Simulation summary

When one impact of a neutral 25 eV Ar atom on fluorinated monoclinic HfO2(-111), with 18.3 F per nm² (incident at 55° from the normal, on a line that passes 1.61 Å from F 1.2 Å above the top and 1.79 Å from F 0.3 Å above the top, slab at 0 K, depths below the host's highest atom, negative above it) is calculated with r2SCAN molecular dynamics (remark: one trajectory, not a mean), the potential energy gain after 178 fs is 8.39 eV.
When heavily indium-doped ZnSe (F-43m, 1.4×10²¹ dopant atoms/cm³ on 6.25% of the zinc sites) (neutral dopants in a periodic supercell, undoped r2SCAN lattice parameters, without SOC) is calculated with HSE06 on r2SCAN geometries (remark: not checked against measurements; its carriers are neither clearly free nor bound), the valence-band shift ΔEv relative to the undoped crystal, aligned at the host cores is 0.003 eV, the fraction of spectral weight preserved at the valence band edge is 97 % and the In share of the VB edge is 0.8 %.
We ran HISS on a nitrogen dangling bond with three Ga neighbours plus an added F atom, near the interface of Si3N4 grown on the polar faces of GaN (interface 2 (Si3N4 on N-polar GaN(000-1)), 1.0 Å into the GaN) (remark: one site in one model; a lower structure may be missing; the passivant doesn't stay bonded at the defect; the defect moves or rebonds away from this site; a nearby site is lower; a lower state of another sort isn't counted; its depth differs with its charge; the same calculation in HSE06 missed its lab check) and found that its Fermi level position above the GaN VBM where the stable charge state changes between 0 and -1 is 1.31 eV.
We ran ωB97M(2) with measured sublimation enthalpies on the reaction Ir(hfac)(CO)2(g) + 3/2 HCHO(g) → Ir(s) + 2 CF3CHO(g) + 1/2 C2H4(g) + 7/2 CO(g) (hfac: hexafluoroacetylacetonate) (remark: the same calculation in ωB97M-V missed its lab check) and found that its enthalpy of reaction at 298 K is 2.05 eV.
We ran r2SCAN meta-GGA on a Ga atom (bonded to 4 O; 3.03 Å from the defect) at an O vacancy holding one H (charge +1; as H on metal; the missing O was bonded to 1 In and 2 Ga; nearest metals Ga at 2.0 Å, In at 2.1 Å, Ga at 2.2 Å, Ga at 3.1 Å and In at 3.6 Å) in amorphous phase of In-Ga-Zn-O with 1:4:1 cation stoichiometry (remark: not checked against measurements; a learned potential made the glass; without the cell's charged background, about 0.2 eV higher per unit of positive charge; with the core hole its sign may differ) and found that its Ga 1s BE shift (initial state only) vs. mean Ga BE of the defect-free film is -0.16 eV and its defect-induced initial-state shift in the Ga 1s binding energy of the same atom is -0.12 eV.
We ran transition-state theory on PBEsol with r2SCAN+rVV10's prefactor on a single W adatom on the Cu(111) surface alloy with 25 at.% Ni in the outermost layer (remark: not checked against measurements; the added element's arrangement is assumed) and found that its Γ_hop per path in the easiest direction at 25 °C is 0.012 s⁻¹, its Γ_hop per path in the easiest direction at 100 °C is 8.2 s⁻¹, its Γ_hop per path in the easiest direction at 250 °C is 14000 s⁻¹ and its Γ_hop per path in the easiest direction at 400 °C is 910000 s⁻¹.
We ran RPBE on r2SCAN+rVV10 geometries on a short-circuited metal-insulator-metal stack (metal: Mo(110), insulator: wurtzite Al0.67Sc0.33N(0001)) (8 cation planes thick, ordered alloy with zigzag chains of the rarer cation, bcc Mo strained to fit the film, abrupt single-domain model, with Nb in place of the metal of the electrode's first plane at its top interface) (remark: not checked against measurements; such voltages were far off in lab checks, mostly with the wrong sign) and found that its top-minus-bottom electron barrier asymmetry at D = 0, expressed as a voltage is -0.20 V.
We ran HISS on Ag on Ti's site in tetragonal SrTiO3 (I4/mcm) (net spin 1 μB at charge 0 and 2 μB at charge -1) (remark: one charge is never the lowest (negative U); depends on the cell's size; may include a distortion of the host itself; such values missed their lab check) and found that its vertical optical emission energy, conduction band to defect, charge 0 before capture is 1.63 eV, its Franck-Condon photoionization energy for electron release from charge -1 is 4.05 eV and its optical ionization energy (vertical) for hole detrapping from charge 0 is 2.43 eV.
We ran r2SCAN meta-GGA on an In atom (bonded to 6 O and 1 H; to 7 O without the defect; 2.29 Å from the defect) at an O vacancy holding two H (charge 0; as two H on metals; the missing O was bonded to 1 In and 2 Ga; nearest metals Ga at 2.0 Å, Ga at 2.1 Å, In at 2.4 Å, In at 2.9 Å and Ga at 3.6 Å) in indium gallium oxide (amorphous, 2 In per 1 Ga) (remark: such values missed their lab check, which had only other elements; a learned potential made the glass) and found that its C_Q(¹¹⁵In) is -189 MHz and its asymmetry parameter η of the electric field gradient tensor is 0.58.
We ran HSE06 hybrid DFT on a native O interstitial in cubic Y2O3 (μ_tot(q = +2) = 0 μB, μ_tot(q = +1) = 1 μB) (remark: one vibration describes it poorly; from an extrapolated curve; such values missed their lab check) and found that its SHR in charge state +2, from the geometry of charge state +1 is 31.
When Ti at the Hf position in HfZrO4 (Pc) (μ_tot(q = +1) = 1 μB, μ_tot(q = 0) = 0 μB) is calculated with r2SCAN meta-GGA (remark: the same atoms are lower as another defect; one charge would lose its carrier to a band; such energies were too low in their lab check), the vertical optical emission energy, conduction band to defect, charge +1 before capture is 3.42 eV.
When Ag at the Al position in luzonite Ga3AlAs4 (P-43m) (atomically ordered alloy) is calculated with r2SCAN meta-GGA (remark: the spin is unsure), the number of singly occupied orbitals in the -1 charge state is 1, the number of singly occupied orbitals in the -2 charge state is 0.0 and the Ag local moment for q = -1 (PAW sphere) is 0.14 μ_B.
When an interstitial Pt atom in sapphire (Al2O3) (M_tot = 1 μ_B at q = -1, M_tot = 0 μ_B at q = -2, metastable state at q = -1) is calculated with DD-r2SCAN (remark: one charge is never the lowest (negative U)), the charge-state transition level (−/2−) referenced to the VBM is 5.51 eV and the charge-state transition level (−/2−) under the CBM is 4.64 eV.
We ran LAK with a full core hole on r2SCAN geometries on an O atom (neighbours Ga at 1.83 Å (which has 4 O), Zn at 1.90 Å (3 O), Zn at 2.01 Å (4 O); 2.82 Å from the defect) at an O vacancy (charge 0; the missing O was bonded to 1 Ga and 3 Zn; nearest metals Zn at 1.5 Å, Ga at 1.7 Å, Zn at 2.0 Å, Zn at 3.1 Å and Zn at 3.2 Å) in gallium zinc oxide (amorphous, 1 Ga per 2 Zn) (1 eV broadening, energies calibrated against the measured ZnO peak) (remark: such values missed their lab check; a learned potential made the glass) and found that its E_onset (O K-edge, σ = 0.25 Mb) is 531.44 eV, its O K-edge absorption centroid position in the 528–548 eV window is 538.91 eV, its E_peak (O K-edge XAS, peak 1 of 5) is 534.4 eV, its position of the 2nd of 5 oxygen K-edge absorption peaks is 537.5 eV, its oxygen K-edge NEXAFS peak position (3rd peak out of 5) is 540.5 eV and its 4th peak energy in O K-XANES (of 5 peaks) is 543.3 eV.
We ran LC-ωPBE-D3(BJ)/SMD//B3LYP-D4 on the aqueous cleavage of the Si-O bond of Si(CH2SiH3)(OH)2-OSiH3 (a cluster model of a low-k film or a silane's monolayer) by HF2⁻ (3 further explicit waters, etchant at 1 mol/L, associative path) (remark: this method missed its lab check; the change with temperature is unreliable) and found that its log10(k_Eyring/s⁻¹) per bond at 80 °C with 1 mol/L etchant is 1.8.
When a Cl atom (in Cl4Ta; bonded to Ta; accepting an H bond from O; one of 4 alike) of the adsorbed product of the step O-H* + TaCl5 → O-TaCl4* + HCl on amorphous Ta2O5 with a surface OH density of 4.7 nm⁻² (coverage 0.79 × 10¹⁴ cm⁻²) is calculated with HSE06 ΔSCF on r2SCAN+rVV10 geometries (remark: its lab check passed, but had no case like this; one small patch, and a learned potential made the glass; the surface is metastable, as it has a lower form; the product may have lower forms), the binding energy Eb of the chlorine 2p3/2 level with respect to the vacuum level of the surface without adsorbates (calibrated to one measured line) is 203.73 eV.
When Er on Si's site in zinc-blende GeSi (F-43m) (ordered model, charge +1, Er relaxed off the site) is calculated with HSE06 (partly with r2SCAN force constants) + T-matrix (remark: not checked against measurements; rough, as its electronic state depends on the k-points; the real, disordered material conducts heat much less well), the frequency of the lowest phonon-scattering resonance, sharp or broad, determined from scattering phase shifts is 1.2 THz.
When intact adsorbed SiMe3(NMe2) on clean (10-10) surface of β-Si3N4 (coverage 0.76 × 10¹⁴ cm⁻²) is calculated with r2SCAN on r2SCAN+rVV10 geometries (remark: a bond of the surface opens), the vacuum level with the adsorbate relative to that of the adsorbate-free surface is -1.53 eV.
We ran DFT (PBEsol) on the band of the free O-H stretch of weakly hydrogen-bonded OH2 bonded to Y (one mode per cell) at the reacting site after the step Y-O-H* + HfCl4 → Y-O-HfCl3* + HCl (earlier: YCp3 binds at O-H and loses Cp as CpH, then H2O replaces the grafted group's Cp with OH, releasing CpH (twice)) on α-cristobalite SiO2(101) with 4.9 single silanols per nm² (1.6 nm² cell) (remark: not checked against measurements; another conformer than in r2SCAN+rVV10; one OH had gained or lost an atom beforehand, which the equation doesn't show; the product may have lower forms; rough, from few k-points) and found that its IIR per cell (in-plane, x + y) is 100 km/mol.
When MoO2F2 on NH/Mo(110) at a precoverage of 10.7 NH/nm² (simulation cell of 1.12 nm² in the surface plane) is calculated with rev-vdW-DF2 (remark: this method missed its lab check on clean surfaces; the layer rearranges into a higher form than its reference, and a lower one may exist), the adsorption energy E_ads (negative = bound) is -2.74 eV.
We ran HSE06-D3(BJ)//r2SCAN+rVV10 on the reaction H2 → H* + H* (dissociative adsorption) on bare p(2×2) reconstruction of Ge(100), dimers buckled (1.28 nm² slab cell) (remark: r2SCAN+rVV10 missed its lab check on barriers) and found that its Ea from the adsorbed state is 0.75 eV, its transition state energy with respect to the isolated reactants is 0.65 eV, its energy barrier of the reverse step is 1.62 eV and its Ea,overall (largest energy increase from any state to a later one) is 0.75 eV.
We ran r2SCAN on HSE06 geometries on Li on Al's site next to a vacancy of N in wurtzite AlN (P63mc) (charge -2, spin 1/2, about Cs symmetry, nucleus: N with 4 Al at 1.88 to 1.92 Å, 1.92 Å from the atom with the most spin, mean of 2 alike) and found that its CQ(¹⁴N) is 0.12 MHz and its site spin magnetisation (Voronoi-cell integration) is 0.029 electrons.
We ran LAK on r2SCAN geometries on an In atom (neighbours O at 2.12, 2.15, 2.17, 2.26 and 2.30 Å; nearest metal Ga at 3.23 Å; 1.9 Å from the defect) at an O vacancy with one H 2.0 Å away (charge 0; as H on metal; the missing O was bonded to 3 In and 1 Zn; the metals nearest to the vacant site are In at 1.9 Å, Ga at 1.9 Å, In at 2.5 Å, In at 3.0 Å and Zn at 3.0 Å) in amorphous phase of In-Ga-Zn-O with 4:1:1 cation stoichiometry (remark: a learned potential made the glass; the structure isn't a minimum in HSE06; it may ionize in a larger cell; this form is never the stable one in HSE06) and found that its l = 0 component of the spin population in the atom's PAW augmentation sphere is 0.041 electrons, its l = 1 projected spin population in the atom's PAW augmentation sphere is 0.044 electrons and its d spin density integrated over the atom's PAW sphere is 0.010 electrons.
When Li on In's site in bixbyite In2O3 (Ia-3) (C2-symmetric In site, charge +1, 1 unpaired electron) is calculated with r2SCAN meta-GGA, the shortest Li–O distance around Li (×2) is 2.01 Å, the interatomic distance r(Li–O) to the 3rd through 4th closest O atoms is 2.16 Å and the d(Li–O) for the 5th–6th nearest O atoms is 2.28 Å.
We ran r2SCAN meta-GGA on V migration by the vacancy mechanism in Ni3Si (Pm-3m) (on Ni's site, paired with a vacancy of Ni) (remark: this method missed its lab check; an upper bound) and found that its Q at fixed vacancy concentration is 0.98 eV.
We ran rev-vdW-DF2 with HSE06 band edges on interstitial C in PbZrO3 (Pbam) (with the pure elements as reservoirs) (remark: a lower state may be missing; not checked against measurements) and found that its energy of defect formation with the Fermi level at the gap centre is 2.37 eV and its thermodynamically stable charge state at EF = E_VBM + Eg/2 is 4 e.
When substitutional C on an O site with added H near the amorphous Al2O3/amorphous InGaZn4O7 interface (6.6 Å into the a-InGaZn4O7 from interface 1) is calculated with HISS (remark: one site in one model; the passivant doesn't stay bonded at the defect; includes a wider rearrangement of the stack; an unsure charge correction; its depth differs with its charge; the same calculation in HSE06 missed its lab check), the (+7/+5) charge transition level above the a-InGaZn4O7 VBM is 2.35 eV.
We ran RPBE on r2SCAN geometries on Cr on Al's site in Mo3Al (Pm-3n) (remark: not checked against measurements) and found that its heat of solution of chromium (references: bulk Cr and bulk Al) is 1.69 eV.
We ran r2SCAN+rVV10 with HSE06 band edges on Be on Al's site in Al2SbAs (P-4m2) (an ordered alloy, in the growth that favours it most, with chemical potentials relative to the elements of 0 eV for Be and -0.48 eV for Al) (remark: not checked against measurements) and found that its E_form at the VBM (q = 0) is 0.96 eV, its E_form at the VBM (q = -1) is 1.07 eV and its energy of defect formation with the Fermi level at the gap centre is 0.41 eV.
When HCHO* on the N-terminated ε-TaN(10-11) surface is calculated with RPBE//rev-vdW-DF2 (remark: the same calculation in rev-vdW-DF2 missed its lab check on binding energies), the G_ads (harmonic), 10 Pa, 200 °C is -1.07 eV, the G_ads (harmonic), 10 Pa, 300 °C is -0.81 eV and the G_ads (harmonic), 10 Pa, 400 °C is -0.55 eV.
We ran HSE06 hybrid DFT on Si on P's site in zinc-blende GaP (F-43m) (charge 0, spin 1/2, about Cs symmetry, nucleus: P with 4 Ga at 2.35 to 2.38 Å, 3.84 Å from the atom with the most spin) (remark: probably depends on the cell's size; sensitive to the k-mesh; the isotropic part lacks core polarization) and found that its isotropic ³¹P hyperfine coupling constant is 12.4 MHz and its ³¹P dipolar HFC A_dip (A∥ = A_iso + 2A_dip) is 11.8 MHz.
We ran ωB97M-V/SMD//B3LYP-D4 on rupture of the Si–N bond between SiF2 and NH in ring SiF2NH(SiH2NH)3 (cluster model of silicon nitride) by H2O in water (associative route in pure H₂O, 3 explicit waters in addition to the reactants) (remark: this method missed its lab check; ωB97M-V's Si-N barriers are far below those from measured etch rates) and found that its contribution of the gas-phase electronic energy to Δ‡G at T = 25 °C is -0.3 kJ/mol, its continuum solvation correction ΔΔG_solv to the free-energy barrier at 25 °C is -15.4 kJ/mol, its zero-point correction to the Gibbs free energy barrier at 25 °C is 8.1 kJ/mol, its thermal enthalpy part of the Gibbs energy barrier at 25 °C is -0.1 kJ/mol and its −TΔS‡ at 25 °C is 46.5 kJ/mol.